r2SCAN gives P21/c HfO2 co-doped with 3.12% Nb on the cation sublattice and 1.56% N on the anion sublattice (fully relaxed Hf31NbO63N supercell, one special quasi-random structure) (remark: not checked against measurements) a mean high-frequency relative permittivity of 4.65.
HSE06 gives monoclinic (P21/c) ZrO2 with N on 1.56% of the anion sites and F on 1.56% of the anion sites (Zr32O62NF periodic cell, no epitaxial constraint, relaxed lattice) (remark: not checked against measurements) a mean high-frequency relative permittivity of 4.53.
r2SCAN predicts that t-HfO2:Al (P42/nmc) with 6.25% Al on the cation sublattice and 1.56% charge-compensating V_O on the O sublattice (in-plane lattice fixed to the polar phase's (111) plane at -1% biaxial strain, most stable orientation of this phase, one Hf30Al2O63 special quasirandom structure) (remark: not checked against measurements; the tetragonal cell is distorted, and is tetragonal only on average) has a mean high-frequency relative permittivity of 4.59.
r2SCAN+rVV10 predicts that monoclinic P21/c HfO2 with 3.12% cation-site Ni doping and 1.56% of O sites vacant for charge compensation (fully relaxed Hf31NiO63 supercell, one special quasi-random structure) (remark: not checked against measurements) has a mean high-frequency relative permittivity of 4.57.
r2SCAN gives polar Pca2₁ ZrO2 containing Sc on 12.5% of cation sites together with compensating O-site vacancies on 3.12% of O sites (fully relaxed Zr28Sc4O62 supercell, one special quasi-random structure) (remark: not checked against measurements; the polar phase is strongly distorted) a mean high-frequency relative permittivity of 4.92.
LDA gives polar Pca2₁ Hf0.5Zr0.5O2 containing Pb on 6.25% of cation sites together with compensating O-site vacancies on 3.12% of O sites (fully relaxed Hf15Zr15Pb2O62 supercell, one special quasi-random structure) (remark: not checked against measurements) a mean high-frequency relative permittivity of 5.48.
PBEsol gives monoclinic (P21/c) Hf0.5Zr0.5O2 with Bi on 18.8% of the cation sites and compensating vacancies on 4.69% of the O sites (stress-free, one quasi-random Hf13Zr13Bi6O61 cell) (remark: not checked against measurements) a mean high-frequency relative permittivity of 5.40.
r2SCAN+rVV10 predicts that t-phase ZrO2 (space group P42/nmc) with 6.25 cation% Sc and 6.25 cation% Nb (fully relaxed Zr28Sc2Nb2O64 supercell, one special quasi-random structure) (remark: not checked against measurements) has a mean high-frequency relative permittivity of 5.15.
HSE06 gives Ce-doped monoclinic HfO2 (P21/c) with 12.5% of the cations substituted and the dopants clustered on neighboring sites (Hf28Ce4O64 periodic cell, no epitaxial constraint, relaxed lattice) (remark: not checked against measurements) a mean high-frequency relative permittivity of 4.40.
LDA predicts that tetragonal (P42/nmc) ZrO2 with Er on 18.8% of the cation sites and compensating vacancies on 4.69% of the O sites (stress-free, one quasi-random Zr26Er6O61 cell) (remark: not checked against measurements; the tetragonal cell is distorted, and is tetragonal only on average; nearer to cubic than to tetragonal) has a mean high-frequency relative permittivity of 5.32.
LDA gives the tetragonal (P42/nmc) phase of ZrO2 with cation-site Ga on 12.5% of cation sites and anion-site F on 6.25% of anion sites (fully relaxed Zr28Ga4O60F4 supercell, one special quasi-random structure) (remark: not checked against measurements; the tetragonal cell is distorted, and is tetragonal only on average) a mean high-frequency relative permittivity of 5.24.
HSE06 predicts that polar o-Hf0.5Zr0.5O2 co-doped on the cation sublattice with Sc (12.5%) and Ta (12.5%) (fully relaxed Hf12Zr12Sc4Ta4O64 supercell, one special quasi-random structure) (remark: not checked against measurements) has a mean high-frequency relative permittivity of 4.61.
r2SCAN+rVV10 gives monoclinic (P21/c) HfO2 with Zr on 25% of the cation sites, with the dopants filling adjacent cation planes in turn, normal to the polar phase's b axis (stress-free, Hf24Zr8O64 cell) (remark: not checked against measurements) a mean high-frequency relative permittivity of 4.66.
PBEsol gives monoclinic (P21/c) HfO2 with Al on 6.25% of the cation sites and compensating vacancies on 1.56% of the O sites (stress-free, one quasi-random Hf30Al2O63 cell) (remark: not checked against measurements) a mean high-frequency relative permittivity of 4.84.
PBEsol predicts that Gd,Si-codoped polar orthorhombic (Pca2_1) HfO2 with Gd on 6.25% and Si on 3.12% of the cation sites and compensating vacancies on 1.56% of the O sites (fully relaxed Hf29Gd2SiO63 supercell, one special quasi-random structure) (remark: not checked against measurements) has a mean high-frequency relative permittivity of 5.02.
PBEsol predicts that t-ZrO2:Y (P42/nmc) with 6.25% Y on the cation sublattice and 1.56% charge-compensating V_O on the O sublattice (in-plane lattice fixed to the polar phase's (001) plane at -2% biaxial strain, most stable orientation of this phase, one Zr30Y2O63 special quasirandom structure) (remark: not checked against measurements) has a mean high-frequency relative permittivity of 5.51.
r2SCAN predicts that tetragonal (P42/nmc) HfO2 with Sc on 6.25% of the cation sites and compensating vacancies on 1.56% of the O sites (clamped to the polar phase's (001) plane at -3% biaxial strain, in its own lowest orientation, one quasi-random Hf30Sc2O63 cell) (remark: not checked against measurements; the tetragonal cell is distorted, and is tetragonal only on average) has a mean high-frequency relative permittivity of 4.68.
r2SCAN+rVV10 predicts that tetragonal P42/nmc Hf0.5Zr0.5O2 with Ti substituting 6.25% of the cations (in-plane lattice fixed to the polar phase's (001) plane at -2% biaxial strain, most stable orientation of this phase, one Hf15Zr15Ti2O64 special quasirandom structure) (remark: not checked against measurements) has a mean high-frequency relative permittivity of 5.04.
LDA gives polar orthorhombic (Pca21) ZrO2 with Ca on 3.12% of the cation sites and compensating vacancies on 1.56% of the O sites (stress-free, one quasi-random Zr31CaO63 cell) (remark: not checked against measurements) a mean high-frequency relative permittivity of 5.42.
HSE06 gives t-ZrO2:Co (P42/nmc) with 3.12% Co on the cation sublattice and 1.56% charge-compensating V_O on the O sublattice (fully relaxed Zr31CoO63 supercell, one special quasi-random structure) (remark: not checked against measurements) a mean high-frequency relative permittivity of 4.70.
LDA gives Mg-W co-doped m-ZrO2 (P21/c), 3.12 cat% Mg and 3.12 cat% W (fully relaxed Zr30MgWO64 supercell, one special quasi-random structure) (remark: not checked against measurements) a mean high-frequency relative permittivity of 5.34.
HSE06 predicts that polar Pca2₁ HfO2 containing Gd on 12.5% of cation sites together with compensating O-site vacancies on 3.12% of O sites (fully relaxed Hf28Gd4O62 supercell, one special quasi-random structure) (remark: not checked against measurements) has a mean high-frequency relative permittivity of 4.31.
LDA gives La-Ta co-doped m-Hf0.5Zr0.5O2 (P21/c), 12.5 cat% La and 12.5 cat% Ta (fully relaxed Hf12Zr12La4Ta4O64 supercell, one special quasi-random structure) (remark: not checked against measurements) a mean high-frequency relative permittivity of 5.28.
r2SCAN predicts that t-Hf0.5Zr0.5O2:Lu (P42/nmc) with 6.25% Lu on the cation sublattice and 1.56% charge-compensating V_O on the O sublattice (in-plane lattice fixed to the polar phase's (001) plane at -2% biaxial strain, most stable orientation of this phase, one Hf15Zr15Lu2O63 special quasirandom structure) (remark: not checked against measurements) has a mean high-frequency relative permittivity of 4.87.